DFT results

- ZrCuGe$_2$ in P4/nmm: r²SCAN average volume per atom 16.5 Å^3/atom